First-principles data

According to r2SCAN, a (11-20)-oriented surface of ZnHg4Te5 (space group R3m) (slab thickness = 4.5 Å) has an E_vac − E_CBM of 3.6 eV.
According to PBEsol, a (11-20)-oriented surface of ZnHgSSe (space group P3m1) (slab thickness = 8.1 Å) has an E_vac − E_CBM of 4.4 eV.
At the PBEsol level, a (111)-oriented surface of diamond cubic Si (H-passivated thin film, t = 9.4 Å) shows an E_vac − E_CBM of 3.8 eV.
At the LDA level, a (010)-oriented surface of GeSiO4 (space group Cmmm) (slab thickness = 9.2 Å) shows an E_vac − E_CBM of 5.9 eV.